CrIr<sub>3</sub> in No. 221, (111) surface, d<sub>slab</sub> = 6.5 Å
functional: GGA-PBEsol
remark: doubtful: the cells may be in different spin or electronic states, so their differences needn't come from the stated change
spin polarisation near the Fermi level: 4.12 %

D019 Ni<sub>3</sub>In, Rh atom occupying an In lattice site (RhIn), 1/6 substitution
functional: HSE
remark: doubtful: the average over energy may be far from the value at the Fermi level itself, and can even change the other way
spin polarisation near the Fermi level: -14.51 %